Task: estimate the r2SCAN result for Hf2Ti4N5 [C2/m].
Answer: ΔEf -1.80 eV/atom

Task: estimate the r2SCAN result for N₃YZr₂ [#129].
Answer: ΔEf -1.92 eV/atom

Task: estimate the r2SCAN result for BiScO4 [I41md].
Answer: ΔEf -2.12 eV/atom

Q: What does r2SCAN+rVV10 give for spinel CuIr₂S₄?
A: The ΔEf is -0.49 eV/atom.

Q: What does r2SCAN give for HfMoB2C [P-6m2]?
A: The ΔEf is -0.55 eV/atom.

Q: What does r2SCAN give for MnAg5In2 [Pmm2]?
A: The ΔEf is -0.04 eV/atom.

Task: estimate the HSE06 result for magnesium aluminum oxide spinel.
Answer: ΔEf -3.10 eV/atom
In experiments on it, the formation enthalpy is -3.4059 eV/atom (spinel, 298 K).

Q: What does r2SCAN+rVV10 give for In₃Li₃Se₄SiTe₄ [#3]?
A: The ΔEf is -0.75 eV/atom.

Q: What does r2SCAN give for C₂Hf₂NTa [#194]?
A: The ΔEf is -1.31 eV/atom.

Q: What does r2SCAN give for Sc24Mg8B32F3 [P3m1]?
A: The ΔEf is -0.88 eV/atom.

Q: What does PBEsol give for aluminium diboride [#191]?
A: The ΔEf is -0.07 eV/atom.
In experiments on it, the formation enthalpy is -67 kJ/mol (hexagonal).

Task: estimate the r2SCAN result for Cu₂Si₂Th [#139].
Answer: ΔEf -0.60 eV/atom

Q: What does PBEsol give for CeCu₂LaNi [#63]?
A: The ΔEf is -0.16 eV/atom.

Q: What does r2SCAN+rVV10 give for HfNb2Te9 [P21/m]?
A: The ΔEf is -0.51 eV/atom.

Q: What does r2SCAN give for AcRuGe3 [Pm-3n]?
A: The ΔEf is -0.51 eV/atom.

Q: What does HSE06 give for La₃LiS₇Si [#173]?
A: The ΔEf is -1.97 eV/atom.